At the DFT (r2SCAN) level, orthorhombic Ta$_3$W (Cmmm) shows a bare conduction-electron plasma energy E$_p$ of 7.46 eV, a minimum Drude plasma frequency over polarization directions of 7.07 eV, a lowest plasmon energy ħω_pl of 23.27 eV, a solar absorptance of an opaque sample of 34 %, a VLT (10 nm film) of 27 % and a bandwidth of hyperbolic dispersion of 0.00 eV.
According to DFT (r2SCAN), tetragonal HfZrNi$_2$Cu$_2$Al$_2$ (P-4m2) has a bare conduction-electron plasma energy E$_p$ of 3.63 eV, a lowest plasmon energy ħω_pl of 15.63 eV, a solar absorptance of an opaque sample of 48 %, a VLT (10 nm film) of 36 %, a bandwidth of hyperbolic dispersion of 0.00 eV and an average interband dielectric loss factor ε″ over the 800–2500 nm band of 34.
According to r²SCAN+rVV10, tetragonal CdBi$_2$ (I4/mmm) has a bare conduction-electron plasma energy E$_p$ of 7.00 eV, a minimum Drude plasma frequency over polarization directions of 6.12 eV, a lowest plasmon energy ħω_pl of 11.30 eV, a LSPR quality factor −ε′/ε″ (λ = 633 nm) of 0.98, a solar absorptance of an opaque sample of 25 % and a VLT (10 nm film) of 27 %.
According to DFT (r2SCAN), monoclinic Y$_3$Au$_4$Al$_7$ (C2/m) has a bare conduction-electron plasma energy E$_p$ of 3.68 eV, a minimum Drude plasma frequency over polarization directions of 2.67 eV, a lowest plasmon energy ħω_pl of 14.89 eV, a LSPR quality factor −ε′/ε″ (λ = 633 nm) of 0.22, a solar absorptance of an opaque sample of 39 % and a VLT (10 nm film) of 24 %.
According to DFT (r2SCAN), NbMo8 (I4/mmm) has a bare conduction-electron plasma energy E$_p$ of 7.49 eV, a minimum Drude plasma frequency over polarization directions of 7.36 eV, a lowest plasmon energy ħω_pl of 11.14 eV, a LSPR quality factor −ε′/ε″ (λ = 633 nm) of 0.04, a solar absorptance of an opaque sample of 33 % and a VLT (10 nm film) of 14 %.
According to DFT (r2SCAN), cubic La$_2$Pd$_{21}$Si$_6$ (Fm-3m) has a bare conduction-electron plasma energy E$_p$ of 2.75 eV, a lowest plasmon energy ħω_pl of 21.82 eV, a LSPR quality factor −ε′/ε″ (λ = 633 nm) of 0.13, a solar absorptance of an opaque sample of 44 %, a VLT (10 nm film) of 26 % and an average interband dielectric loss factor ε″ over the 800–2500 nm band of 34.
According to DFT (r2SCAN), hexagonal TaMnB$_4$ (P6/mmm) has a bare conduction-electron plasma energy E$_p$ of 5.85 eV, a minimum Drude plasma frequency over polarization directions of 5.63 eV, a lowest plasmon energy ħω_pl of 23.93 eV, a solar absorptance of an opaque sample of 42 %, a VLT (10 nm film) of 26 % and a bandwidth of hyperbolic dispersion of 0.00 eV.
According to DFT (r2SCAN), Sc4MgCu2Au (R-3m) has a bare conduction-electron plasma energy E$_p$ of 3.77 eV, a minimum Drude plasma frequency over polarization directions of 3.39 eV, a lowest plasmon energy ħω_pl of 12.68 eV, a LSPR quality factor −ε′/ε″ (λ = 633 nm) of 0.12, a solar absorptance of an opaque sample of 43 % and a VLT (10 nm film) of 37 %.
According to DFT (r2SCAN), tetragonal Hf$_2$TaSi$_2$ (P4/mbm) has a bare conduction-electron plasma energy E$_p$ of 3.74 eV, a minimum Drude plasma frequency over polarization directions of 3.48 eV, a lowest plasmon energy ħω_pl of 19.34 eV, a solar absorptance of an opaque sample of 47 %, a VLT (10 nm film) of 28 % and a bandwidth of hyperbolic dispersion of 0.00 eV.
At the DFT (r2SCAN) level, tetragonal ScNi$_2$Ag (P4/mmm) shows a bare conduction-electron plasma energy E$_p$ of 2.82 eV, a minimum Drude plasma frequency over polarization directions of 2.20 eV, a lowest plasmon energy ħω_pl of 11.72 eV, a LSPR quality factor −ε′/ε″ (λ = 633 nm) of 0.06, a solar absorptance of an opaque sample of 38 % and a VLT (10 nm film) of 15 %.
At the r²SCAN+rVV10 level, cubic Cu$_3$ZrTe$_4$ (P-43m) shows a bare conduction-electron plasma energy E$_p$ of 2.43 eV, a lowest plasmon energy ħω_pl of 15.67 eV, a solar absorptance of an opaque sample of 70 %, a VLT (10 nm film) of 58 % and an average interband dielectric loss factor ε″ over the 800–2500 nm band of 4.2.
At the DFT (r2SCAN) level, monoclinic Y$_4$Pd$_2$In$_5$ (P2/m) shows a bare conduction-electron plasma energy E$_p$ of 3.82 eV, a minimum Drude plasma frequency over polarization directions of 3.00 eV, a lowest plasmon energy ħω_pl of 12.36 eV, a LSPR quality factor −ε′/ε″ (λ = 633 nm) of 0.24, a solar absorptance of an opaque sample of 38 % and a VLT (10 nm film) of 30 %.
At the DFT (r2SCAN) level, trigonal RhPtSb$_2$ (P-3m1) shows a bare conduction-electron plasma energy E$_p$ of 6.29 eV, a minimum Drude plasma frequency over polarization directions of 5.89 eV, a lowest plasmon energy ħω_pl of 17.63 eV, a LSPR quality factor −ε′/ε″ (λ = 633 nm) of 0.56, a solar absorptance of an opaque sample of 35 % and a VLT (10 nm film) of 31 %.
At the DFT (r2SCAN) level, orthorhombic Ag$_5$Au$_2$Ge (Pbam) shows a bare conduction-electron plasma energy E$_p$ of 5.87 eV, a minimum Drude plasma frequency over polarization directions of 5.55 eV, a LSPR quality factor −ε′/ε″ (λ = 633 nm) of 1.2, a solar absorptance of an opaque sample of 23 %, a VLT (10 nm film) of 29 % and a bandwidth of hyperbolic dispersion of 0.00 eV.
At the DFT (r2SCAN) level, tetragonal TaMn$_2$Pt (P4/mmm) shows a bare conduction-electron plasma energy E$_p$ of 3.88 eV, a minimum Drude plasma frequency over polarization directions of 3.64 eV, a lowest plasmon energy ħω_pl of 13.79 eV, a solar absorptance of an opaque sample of 42 %, a VLT (10 nm film) of 14 % and a bandwidth of hyperbolic dispersion of 0.00 eV.
At the DFT (r2SCAN) level, monoclinic Cu$_2$SeCl$_2$ (C2/c) shows a bare conduction-electron plasma energy E$_p$ of 2.25 eV, a minimum Drude plasma frequency over polarization directions of 1.32 eV, a lowest plasmon energy ħω_pl of 20.47 eV, a LSPR quality factor −ε′/ε″ (λ = 633 nm) of 0.10, a solar absorptance of an opaque sample of 63 % and a VLT (10 nm film) of 62 %.
According to DFT (r2SCAN), B2 ScAg (Pm-3m) has a bare conduction-electron plasma energy E$_p$ of 5.38 eV, a lowest plasmon energy ħω_pl of 3.92 eV, a transparency bandwidth above the plasmon resonance of 0.00 eV, a LSPR quality factor −ε′/ε″ (λ = 633 nm) of 0.32, a solar absorptance of an opaque sample of 42 % and a VLT (10 nm film) of 52 %.
According to DFT (r2SCAN), orthorhombic HfNiZn$_2$ (Cmcm) has a bare conduction-electron plasma energy E$_p$ of 4.39 eV, a minimum Drude plasma frequency over polarization directions of 4.19 eV, a lowest plasmon energy ħω_pl of 15.48 eV, a LSPR quality factor −ε′/ε″ (λ = 633 nm) of 0.05, a solar absorptance of an opaque sample of 40 % and a VLT (10 nm film) of 22 %.
At the r²SCAN+rVV10 level, rhombohedral La$_8$As$_4$Se$_3$S (R-3m) shows a bare conduction-electron plasma energy E$_p$ of 4.04 eV, a lowest plasmon energy ħω_pl of 1.47 eV, a transparency bandwidth above the plasmon resonance of 0.50 eV, a solar absorptance of an opaque sample of 58 %, a VLT (10 nm film) of 66 % and a bandwidth of hyperbolic dispersion of 0.00 eV.
According to DFT (r2SCAN), Sc2Pt2Zn15 (R-3m) has a bare conduction-electron plasma energy E$_p$ of 4.28 eV, a minimum Drude plasma frequency over polarization directions of 3.91 eV, a lowest plasmon energy ħω_pl of 13.17 eV, a LSPR quality factor −ε′/ε″ (λ = 633 nm) of 0.42, a solar absorptance of an opaque sample of 33 % and a VLT (10 nm film) of 28 %.
At the DFT (r2SCAN) level, Ta3NbIn2C2 (P3m1) shows a bare conduction-electron plasma energy E$_p$ of 4.42 eV, a minimum Drude plasma frequency over polarization directions of 3.04 eV, a lowest plasmon energy ħω_pl of 18.33 eV, a solar absorptance of an opaque sample of 47 %, a VLT (10 nm film) of 26 % and a bandwidth of hyperbolic dispersion of 0.00 eV.
At the DFT (r2SCAN) level, rhombohedral Y$_2$Pt$_2$Zn$_{15}$ (R-3m) shows a bare conduction-electron plasma energy E$_p$ of 4.26 eV, a minimum Drude plasma frequency over polarization directions of 3.90 eV, a lowest plasmon energy ħω_pl of 13.72 eV, a LSPR quality factor −ε′/ε″ (λ = 633 nm) of 0.61, a solar absorptance of an opaque sample of 32 % and a VLT (10 nm film) of 28 %.
According to DFT (r2SCAN), tetragonal ScFePH (P4/nmm) has a bare conduction-electron plasma energy E$_p$ of 1.81 eV, a minimum Drude plasma frequency over polarization directions of 1.70 eV, a lowest plasmon energy ħω_pl of 18.71 eV, a solar absorptance of an opaque sample of 49 %, a VLT (10 nm film) of 30 % and a bandwidth of hyperbolic dispersion of 0.00 eV.
According to DFT (r2SCAN), hexagonal Sc$_6$RhSe$_2$ (P-62m) has a bare conduction-electron plasma energy E$_p$ of 1.93 eV, a minimum Drude plasma frequency over polarization directions of 1.42 eV, a lowest plasmon energy ħω_pl of 10.06 eV, a LSPR quality factor −ε′/ε″ (λ = 633 nm) of 0.22, a solar absorptance of an opaque sample of 46 % and a VLT (10 nm film) of 36 %.